When Hf on B's site in BN (F-43m) (with the pure elements as reservoirs) is calculated with rev-vdW-DF2 with HSE06 band edges (remark: not converged with the cell's size; not checked against measurements), the ΔH$_{f}$ (E$_{F}$ = E$_{VBM}$ + E$_{g}$/2) is 8.45 eV and the most stable charge state with the Fermi level at midgap is 1 e.
When Fe$_\text{Ge}$ in germanium (atoms exchanged with reservoirs of the pure elements) is calculated with r²SCAN with HSE06 band edges (remark: an unsure finite-size correction; not checked against measurements), the ΔH$_{f}$ (E$_{F}$ = E$_{VBM}$ + E$_{g}$/2) is 1.91 eV and the most stable charge state with the Fermi level at midgap is -1 e.
When interstitial Mo in wurtzite InN (P63mc) (with the pure elements as reservoirs) is calculated with r²SCAN with HSE06 band edges (remark: an unsure finite-size correction; a lower state may be missing; not checked against measurements), the ΔH$_{f}$ (E$_{F}$ = E$_{VBM}$ + E$_{g}$/2) is 1.26 eV and the most stable charge state with the Fermi level at midgap is 5 e.
When Cl$_\text{i}$ in cubic cerium(IV) oxide (atoms exchanged with reservoirs of the pure elements) is calculated with r²SCAN with HSE06 band edges (remark: a lower state may be missing; not checked against measurements), the ΔH$_{f}$ (E$_{F}$ = E$_{VBM}$ + E$_{g}$/2) is 3.67 eV and the most stable charge state with the Fermi level at midgap is -1 e.
We ran DFT-HSE06 on S$_\text{Ge}$ in zinc-blende GeSi (atoms exchanged with reservoirs of the pure elements) (remark: not checked against measurements) and found that its ΔH$_{f}$ (E$_{F}$ = E$_{VBM}$ + E$_{g}$/2) is 1.73 eV, its most stable charge state with the Fermi level at midgap is 1 e, its formation energy at the VBM for charge state +2 is 0.80 eV, its formation energy at the VBM for charge state +1 is 1.19 eV and its formation energy at the VBM for charge state 0 is 1.94 eV.
When H on Ge's site in GeSi3 (P-4m2) (an ordered alloy, with the pure elements as reservoirs) is calculated with rev-vdW-DF2 with HSE06 band edges (remark: not checked against measurements), the ΔH$_{f}$ (E$_{F}$ = E$_{VBM}$ + E$_{g}$/2) is 2.84 eV and the most stable charge state with the Fermi level at midgap is -1 e.
We ran r²SCAN with HSE06 band edges on Mo$_\text{i}$ in tetraboron carbide (Cm) (atoms exchanged with reservoirs of the pure elements) (remark: a lower state may be missing; not checked against measurements) and found that its ΔH$_{f}$ (E$_{F}$ = E$_{VBM}$ + E$_{g}$/2) is 7.05 eV and its most stable charge state with the Fermi level at midgap is 0.00 e.
We ran rev-vdW-DF2 with HSE06 band edges on F$_\text{Se}$ in Ge$_{4}$Se$_{3}$S (P$\bar{1}$) (ordered alloy, 2i site 3-fold coordinated by Ge, average bond length 2.57 Å, elemental reservoirs) (remark: not checked against measurements) and found that its ΔH$_{f}$ (E$_{F}$ = E$_{VBM}$ + E$_{g}$/2) is -1.56 eV and its most stable charge state with the Fermi level at midgap is 1 e.
We ran DFT-HSE06 on Si$_\text{i}$ in α-tin(II) oxide (P4/nmm) (atoms exchanged with reservoirs of the pure elements) (remark: an unsure finite-size correction; a lower state may be missing; not checked against measurements) and found that its ΔH$_{f}$ (E$_{F}$ = E$_{VBM}$ + E$_{g}$/2) is 1.56 eV, its most stable charge state with the Fermi level at midgap is 1 e, its formation energy at the VBM for charge state +1 is 1.39 eV and its formation energy at the VBM for charge state 0 is 1.71 eV.
We ran DFT-HSE06 on Ti$_\text{i}$ in indium monoantimonide (atoms exchanged with reservoirs of the pure elements) (remark: an unsure finite-size correction; a lower state may be missing; a hybrid suits this metal reservoir poorly; not checked against measurements) and found that its ΔH$_{f}$ (E$_{F}$ = E$_{VBM}$ + E$_{g}$/2) is 0.77 eV, its most stable charge state with the Fermi level at midgap is 2 e, its formation energy at the VBM for charge state +2 is 0.41 eV and its formation energy at the VBM for charge state +1 is 0.68 eV.
When W on Al's site in GaAl7N8 (Cm) (an ordered alloy, on the 4b site with 4 N neighbours at a mean 1.89 Å, with the pure elements as reservoirs) is calculated with rev-vdW-DF2 with HSE06 band edges (remark: not checked against measurements), the ΔH$_{f}$ (E$_{F}$ = E$_{VBM}$ + E$_{g}$/2) is 5.39 eV and the most stable charge state with the Fermi level at midgap is 1 e.
When O$_\text{i}$ in alpha-germanium(II) selenide (atoms exchanged with reservoirs of the pure elements) is calculated with r²SCAN+rVV10 with HSE06 band edges (remark: a lower state may be missing; not checked against measurements), the ΔH$_{f}$ (E$_{F}$ = E$_{VBM}$ + E$_{g}$/2) is -1.46 eV and the most stable charge state with the Fermi level at midgap is 0.00 e.
When N$_\text{S}$ in CdI2-type hafnium(IV) sulfide (atoms exchanged with reservoirs of the pure elements) is calculated with r²SCAN+rVV10 with HSE06 band edges (remark: not checked against measurements), the ΔH$_{f}$ (E$_{F}$ = E$_{VBM}$ + E$_{g}$/2) is 1.08 eV and the most stable charge state with the Fermi level at midgap is -1 e.
When Hf$_\text{La}$ in A-lanthanum(III) oxide (atoms exchanged with reservoirs of the pure elements) is calculated with DFT-HSE06 (remark: a hybrid suits this metal reservoir poorly; not checked against measurements), the ΔH$_{f}$ (E$_{F}$ = E$_{VBM}$ + E$_{g}$/2) is -0.31 eV, the most stable charge state with the Fermi level at midgap is 1 e and the formation energy at the VBM for charge state +1 is -2.95 eV.
When N$_\text{O}$ in paratellurite (tellurium(IV) oxide) (atoms exchanged with reservoirs of the pure elements) is calculated with r²SCAN with HSE06 band edges (remark: not checked against measurements), the ΔH$_{f}$ (E$_{F}$ = E$_{VBM}$ + E$_{g}$/2) is 3.76 eV and the most stable charge state with the Fermi level at midgap is -1 e.
When Br$_\text{Se}$ in 2H-molybdenum(IV) selenide (atoms exchanged with reservoirs of the pure elements) is calculated with DFT-HSE06 (remark: not checked against measurements), the ΔH$_{f}$ (E$_{F}$ = E$_{VBM}$ + E$_{g}$/2) is 1.20 eV, the most stable charge state with the Fermi level at midgap is 1 e, the formation energy at the VBM for charge state +1 is 0.50 eV, the formation energy at the VBM for charge state 0 is 1.43 eV and the formation energy at the VBM for charge state -1 is 2.79 eV.
We ran rev-vdW-DF2 with HSE06 band edges on Li$_\text{Hf}$ in baddeleyite-type hafnium dioxide (atoms exchanged with reservoirs of the pure elements) (remark: not checked against measurements) and found that its ΔH$_{f}$ (E$_{F}$ = E$_{VBM}$ + E$_{g}$/2) is 6.49 eV and its most stable charge state with the Fermi level at midgap is -3 e.
We ran r²SCAN+rVV10 with HSE06 band edges on La$_\text{Mo}$ in 3R-molybdenum(IV) sulfide (R3m) (atoms exchanged with reservoirs of the pure elements) (remark: not checked against measurements) and found that its ΔH$_{f}$ (E$_{F}$ = E$_{VBM}$ + E$_{g}$/2) is 2.11 eV and its most stable charge state with the Fermi level at midgap is -1 e.
When Si$_\text{Te}$ in alpha-antimony tritelluride (substitutional 3a site bonded to 6 Sb, mean bond length at the site 3.17 Å, atoms exchanged with the pure elemental phases) is calculated with DFT-HSE06 (remark: an unsure finite-size correction; not checked against measurements), the ΔH$_{f}$ (E$_{F}$ = E$_{VBM}$ + E$_{g}$/2) is 1.26 eV, the most stable charge state with the Fermi level at midgap is -2 e and the formation energy at the VBM for charge state -2 is 1.70 eV.
When Pd$_\text{i}$ in aluminium arsenide (atoms exchanged with reservoirs of the pure elements) is calculated with rev-vdW-DF2 with HSE06 band edges (remark: a lower state may be missing; not checked against measurements), the ΔH$_{f}$ (E$_{F}$ = E$_{VBM}$ + E$_{g}$/2) is 0.88 eV and the most stable charge state with the Fermi level at midgap is 0.00 e.
We ran DFT-HSE06 on Cr$_\text{Ga}$ in gallium mononitride (atoms exchanged with reservoirs of the pure elements) (remark: a hybrid suits this metal reservoir poorly; not checked against measurements) and found that its ΔH$_{f}$ (E$_{F}$ = E$_{VBM}$ + E$_{g}$/2) is 0.78 eV, its most stable charge state with the Fermi level at midgap is 1 e, its formation energy at the VBM for charge state +1 is -0.83 eV, its formation energy at the VBM for charge state 0 is 1.19 eV and its formation energy at the VBM for charge state -1 is 4.18 eV.
When Ru on Mo's site in 2H-MoTe2 (P63/mmc) (with the pure elements as reservoirs) is calculated with r²SCAN+rVV10 with HSE06 band edges (remark: not checked against measurements), the ΔH$_{f}$ (E$_{F}$ = E$_{VBM}$ + E$_{g}$/2) is 1.13 eV and the most stable charge state with the Fermi level at midgap is 1 e.
When P$_\text{Si}$ in elemental silicon (atoms exchanged with reservoirs of the pure elements) is calculated with DFT-HSE06 (remark: not checked against measurements), the ΔH$_{f}$ (E$_{F}$ = E$_{VBM}$ + E$_{g}$/2) is -0.07 eV, the most stable charge state with the Fermi level at midgap is 1 e and the formation energy at the VBM for charge state +1 is -0.64 eV.
We ran DFT-HSE06 on C$_\text{i}$ in corundum-type gallia (atoms exchanged with reservoirs of the pure elements) (remark: a lower state may be missing; not checked against measurements) and found that its ΔH$_{f}$ (E$_{F}$ = E$_{VBM}$ + E$_{g}$/2) is 1.42 eV, its most stable charge state with the Fermi level at midgap is 4 e and its formation energy at the VBM for charge state +4 is -7.85 eV.
We ran DFT-HSE06 on C on Al's site in ScAl7N8 (Cm) (an ordered alloy, on the 2a site with 4 N neighbours at a mean 1.91 Å, with the pure elements as reservoirs) (remark: not checked against measurements) and found that its ΔH$_{f}$ (E$_{F}$ = E$_{VBM}$ + E$_{g}$/2) is 6.50 eV, its most stable charge state with the Fermi level at midgap is 1 e, its formation energy at the VBM for charge state +1 is 3.81 eV, its formation energy at the VBM for charge state -1 is 10.57 eV, its formation energy at the VBM for charge state -2 is 15.58 eV and its formation energy at the VBM for charge state -3 is 20.77 eV.
We ran DFT-HSE06 on P$_\text{W}$ in tungstenite (tungsten(IV) sulfide) (P6$_{3}$/mmc) (atoms exchanged with reservoirs of the pure elements) (remark: a hybrid suits this metal reservoir poorly; not checked against measurements) and found that its ΔH$_{f}$ (E$_{F}$ = E$_{VBM}$ + E$_{g}$/2) is 5.10 eV, its most stable charge state with the Fermi level at midgap is -1 e, its formation energy at the VBM for charge state 0 is 5.58 eV and its formation energy at the VBM for charge state -1 is 5.89 eV.
We ran rev-vdW-DF2 with HSE06 band edges on W$_\text{Hf}$ in hafnium zirconate (Cmmm) (atoms exchanged with reservoirs of the pure elements) (remark: not checked against measurements) and found that its ΔH$_{f}$ (E$_{F}$ = E$_{VBM}$ + E$_{g}$/2) is 4.25 eV and its most stable charge state with the Fermi level at midgap is 2 e.
When In on C's site in 3C-SiC (F-43m) (with the pure elements as reservoirs) is calculated with r²SCAN with HSE06 band edges (remark: not converged with the cell's size; not checked against measurements), the ΔH$_{f}$ (E$_{F}$ = E$_{VBM}$ + E$_{g}$/2) is 8.99 eV and the most stable charge state with the Fermi level at midgap is 2 e.
When In$_\text{C}$ in diamond (carbon) (atoms exchanged with reservoirs of the pure elements) is calculated with rev-vdW-DF2 with HSE06 band edges (remark: not converged with the cell's size; not checked against measurements), the ΔH$_{f}$ (E$_{F}$ = E$_{VBM}$ + E$_{g}$/2) is 14.16 eV and the most stable charge state with the Fermi level at midgap is -1 e.
We ran r²SCAN with HSE06 band edges on interstitial Mg in α-quartz GeO2 (P3121) (with the pure elements as reservoirs) (remark: a lower state may be missing; not checked against measurements) and found that its ΔH$_{f}$ (E$_{F}$ = E$_{VBM}$ + E$_{g}$/2) is -3.80 eV and its most stable charge state with the Fermi level at midgap is 2 e.
When P$_\text{Al}$ in CuAu-I GaAlAs$_{2}$ (atomically ordered alloy, each species in equilibrium with its pure elemental phase) is calculated with r²SCAN with HSE06 band edges (remark: not checked against measurements), the ΔH$_{f}$ (E$_{F}$ = E$_{VBM}$ + E$_{g}$/2) is 3.06 eV and the most stable charge state with the Fermi level at midgap is 1 e.
We ran DFT-HSE06 on Ga$_\text{W}$ in 2H-tungsten(IV) selenide (atoms exchanged with reservoirs of the pure elements) (remark: a hybrid suits this metal reservoir poorly; not checked against measurements) and found that its ΔH$_{f}$ (E$_{F}$ = E$_{VBM}$ + E$_{g}$/2) is 3.64 eV, its most stable charge state with the Fermi level at midgap is -1 e, its formation energy at the VBM for charge state 0 is 3.84 eV, its formation energy at the VBM for charge state -1 is 4.40 eV and its formation energy at the VBM for charge state -2 is 5.50 eV.